Calculated properties

* cubic Ag2MgSc (space group Fm-3m): r²SCAN average Bader charge of Sc 1.55 e, average Bader charge of Mg 1.53 e, average Bader charge of Ag -1.54 e
* Nb2Ga3Ge (space group C2/m): r²SCAN average Bader charge of Nb 0.76 e, average Bader charge of Ga -0.20 e, average Bader charge of Ge -0.92 e
* cubic Ni16Si7Ta6 (space group Fm-3m): r²SCAN average Bader charge of Ta 1.31 e, average Bader charge of Ni -0.61 e, average Bader charge of Si 0.27 e
* tetragonal AgLaY2 (space group P4/mmm): r²SCAN average Bader charge of La -0.08 e, average Bader charge of Y 0.99 e, average Bader charge of Ag -1.80 e
* orthorhombic NNiO5P (space group Pmn21): r2SCAN+U+rVV10 average Bader charge of Ni 1.40 e, average Bader charge of P 3.86 e, average Bader charge of N 0.81 e, average Bader charge of O -1.22 e
* monoclinic Ag2Au5Zn3 (space group C2/c): r²SCAN average Bader charge of Ag 0.15 e, average Bader charge of Au -0.41 e, average Bader charge of Zn 0.58 e
* cubic Cl6NaRb2Tm (space group Fm-3m): r2SCAN+rVV10 average Bader charge of Rb 0.90 e, average Bader charge of Na 0.88 e, average Bader charge of Tm 2.12 e, average Bader charge of Cl -0.80 e
* orthorhombic ordered Rb0.4Li0.6F (space group Ibam): r²SCAN average Bader charge of Rb 0.89 e, average Bader charge of Li 0.91 e, average Bader charge of F -0.90 e
* orthorhombic Mn2O7Zn3 (space group Cmc21): r2SCAN+U average Bader charge of Zn 1.37 e, average Bader charge of Mn 2.02 e, average Bader charge of O -1.16 e
* tetragonal Cl2K5NaO12S4 (space group P4/mnc): r²SCAN average Bader charge of K 0.89 e, average Bader charge of Na 0.89 e, average Bader charge of S 3.29 e, average Bader charge of Cl -0.83 e, average Bader charge of O -1.41 e
* tetragonal PdRhSc2 (space group P4/mmm): r²SCAN average Bader charge of Sc 1.59 e, average Bader charge of Rh -1.68 e, average Bader charge of Pd -1.50 e
* tetragonal GeInPdPt4 (space group P4/mmm): r²SCAN average Bader charge of Pd -0.16 e, average Bader charge of Pt -0.44 e, average Bader charge of In 1.10 e, average Bader charge of Ge 0.83 e
* orthorhombic GaTb (space group Cmcm): r²SCAN average Bader charge of Tb 1.42 e, average Bader charge of Ga -1.42 e
* cubic HgIr2S4 (space group Fd-3m): r²SCAN average Bader charge of Hg 0.54 e, average Bader charge of Ir 0.61 e, average Bader charge of S -0.44 e
* orthorhombic FeNbO4 (space group Pnc2): r2SCAN+U average Bader charge of Fe 1.98 e, average Bader charge of Nb 2.88 e, average Bader charge of O -1.21 e
* tetragonal F6InLiZn (space group P42nm): r²SCAN average Bader charge of Li 0.93 e, average Bader charge of Zn 1.53 e, average Bader charge of In 2.20 e, average Bader charge of F -0.78 e
* triclinic C26H42N4 (space group P-1): r2SCAN+rVV10 average Bader charge of C 0.10 e, average Bader charge of H 0.01 e, average Bader charge of N -0.75 e
* tetragonal AgMg2Pd5 (space group I4/mmm): r²SCAN average Bader charge of Mg 1.62 e, average Bader charge of Pd -0.60 e, average Bader charge of Ag -0.24 e
* BaSr3N2H2 (space group Cm): r²SCAN average Bader charge of Ba 1.25 e, average Bader charge of Sr 1.41 e, average Bader charge of N -1.94 e, average Bader charge of H -0.80 e
* triclinic C6H18N16O6 (space group P-1): r2SCAN+rVV10 average Bader charge of C 1.45 e, average Bader charge of H 0.50 e, average Bader charge of O -0.75 e, average Bader charge of N -0.83 e
* Al2O3 (space group P2/c): r²SCAN average Bader charge of Al 2.58 e, average Bader charge of O -1.72 e
* triclinic IMoNa3O7 (space group P-1): r²SCAN average Bader charge of Na 0.89 e, average Bader charge of Mo 2.70 e, average Bader charge of I 2.66 e, average Bader charge of O -1.15 e
* Cs2BeSnSe4 (space group Fddd): r2SCAN+rVV10 average Bader charge of Cs 0.82 e, average Bader charge of Be 1.63 e, average Bader charge of Sn 1.25 e, average Bader charge of Se -1.13 e
* tetragonal ordered Hf0.5Ti1.5Sb (space group I4mm): r²SCAN average Bader charge of Hf 1.18 e, average Bader charge of Ti 0.86 e, average Bader charge of Sb -1.88 e
* rhombohedral As2Ge3Te6 (space group R-3m): r2SCAN+rVV10 average Bader charge of Ge 0.42 e, average Bader charge of As 0.19 e, average Bader charge of Te -0.27 e
* monoclinic Rh7Si4Y3 (space group C2/m): r²SCAN average Bader charge of Y 1.75 e, average Bader charge of Rh -0.94 e, average Bader charge of Si 0.32 e
* Sr2Rh5Ga4 (space group Fmmm): r²SCAN average Bader charge of Sr 1.42 e, average Bader charge of Rh -0.80 e, average Bader charge of Ga 0.29 e
* AcAsO3 (space group P21/m): r²SCAN average Bader charge of Ac 2.36 e, average Bader charge of As 1.68 e, average Bader charge of O -1.35 e
* tetragonal NiPtZr4 (space group I422): r²SCAN average Bader charge of Zr 0.85 e, average Bader charge of Ni -1.23 e, average Bader charge of Pt -2.16 e
* Y5P4Te (space group Immm): r²SCAN average Bader charge of Y 1.82 e, average Bader charge of P -1.93 e, average Bader charge of Te -1.39 e
* orthorhombic Mn2NiP2V (space group Pmc21): r²SCAN average Bader charge of V 1.16 e, average Bader charge of Mn 0.66 e, average Bader charge of Ni -0.13 e, average Bader charge of P -1.18 e
* triclinic BaLa7Mg5Nb3O24 (space group P1): r²SCAN average Bader charge of Ba 1.56 e, average Bader charge of La 2.14 e, average Bader charge of Mg 1.75 e, average Bader charge of Nb 2.83 e, average Bader charge of O -1.41 e